CrS2, sheet by GGA-PBE (remark: without LO-TO splitting) => ω_max(Γ) 504 cm-1